Simulation summary

2H-Br2La (P63/mmc, hexagonal) / r2SCAN+rVV10 / calculated direct band gap 1.25 eV
tetragonal Au4GdMg2Y (P4/mmm, tetragonal) / r²SCAN / calculated bandgap 0.00 eV
hexagonal BaO9W3 (P6/mmm, hexagonal) / r²SCAN / volume per atom 14.1 Å³ per atom
orthorhombic LiNi2O4 (Imma, orthorhombic) / r²SCAN / proportion of oxygen p states at the valence band edge 60 %
hexagonal BaBrI (P-62m, hexagonal) / r2SCAN+rVV10 / formation enthalpy -2.36 eV/atom
hieratite (F6K2Si) / r2SCAN0 / formation enthalpy -3.51 eV/atom [expt.: formation enthalpy -2956 kJ/mol, or -3.4041 eV/atom (298 K)]
tetragonal BiF5 (I4/m, tetragonal) / r2SCAN+D4 / formation enthalpy -1.96 eV/atom
TiNb3S6 (P6322) / GGA-PBE / volume per atom 18.2 Å³ per atom
cubic AlCsO2 (Fd-3m, cubic) / r²SCAN / calculated bandgap 5.36 eV
KSbF6 (P-31c) / HSE / formation enthalpy -2.66 eV/atom
monoclinic F7InPb2 (Cm, monoclinic) / r2SCAN+rVV10 / net magnetization 0.00 μB per atom
tetragonal FO4PV2 (I41/amd, tetragonal) / r²SCAN / volume per atom 11.8 Å³ per atom
BiTh2O5 (C2/m) / GGA-PBE / volume per atom 16.2 Å³ per atom
orthorhombic Cl2CuFH (Pnma, orthorhombic), bands: r2scan / constrained RPA (on r2SCAN's bands without spin) / Hubbard parameter U of the frontier d bands in the constrained random-phase approximation 2.6 eV / correlation strength U/W of the frontier d bands from constrained RPA 1.64 / ion-to-ion electron-transfer cost over the orbitals' spread due to hopping 1.78
tetragonal AuORb (I4/mmm, tetragonal) / r2SCAN+rVV10 / calculated direct band gap 1.86 eV
hexagonal Br2LiY (P63/mmc, hexagonal) / HSEsol / net magnetization 0.00 μB per atom